formula, case, functional, remark, result
"β-Si3N4(0001) (6.0 NH2/nm², 6.0 NH/nm²)", "Si atom (in a molecule with no bond to the surface; bonded to 3 O and C) of intact adsorbed Si(nPr)(OMe)3, surface coverage 0.67 nm⁻²", r2SCAN+rVV10, -, shortest bond length Si-O 1.63 Å; longest bond length Si-O 1.64 Å; bond length Si-C 1.85 Å; height above the adsorbate-free surface's top heavy atom 3.3 Å
gaseous GeCl2(OMe2), name: dichloro(dimethyl ether)germanium, G0W0@ωB97X-D3(BJ)//ωB97X-D3(BJ), -, "binding energy of occupied level 7 (counted from the highest, with levels of like energy grouped) 12.7 eV; binding energy of occupied level 8 (counted from the highest, with levels of like energy grouped) 13.8 eV; binding energy of occupied level 9 (counted from the highest, with levels of like energy grouped) 14.8 eV; binding energy of occupied level 10 (counted from the highest, with levels of like energy grouped) 15.4 eV; binding energy of occupied level 11 (counted from the highest, with levels of like energy grouped) 16.1 eV; binding energy of occupied level 12 (counted from the highest, with levels of like energy grouped) 17.5 eV"
a bilayer of α-In2Se3-type Al2Te3 (fourfold side down) sliding from AbBcA BcCaB to AbBcA CaAbC stacking, "sites lettered from the bottom, anions in capitals", rev-vdW-DF2, not checked against measurements, lattice constant (fixed at the lone layer's) 4.094 Å
Ge(111) whose top-layer Ge atoms each carry one F, "etch step (*Ge)3GeF + H2O(g) → (*Ge)2GeF(OH) + *GeH (H2O breaking the Ge-Ge back bond), in-plane supercell area: 1.25 nm2", transition-state theory on r2SCAN+rVV10, this method missed its lab check on barriers, "log10 of the rate of crossing the barrier in s⁻¹ (from the gas at 1 Torr, per free site, 25 °C) -18.2; log10 of the rate of crossing the barrier in s⁻¹ (from the gas at 1 Torr, per free site, 250 °C) -9.5; log10 of the rate of crossing the barrier in s⁻¹ (from the gas at 1 Torr, per free site, 600 °C) -4.8; log10 of the rate constant of crossing the barrier in s⁻¹ (from the adsorbed state, 25 °C) -16.6; log10 of the rate constant of crossing the barrier in s⁻¹ (from the adsorbed state, 250 °C) -4.4; log10 of the rate constant of crossing the barrier in s⁻¹ (from the adsorbed state, 600 °C) 2.2"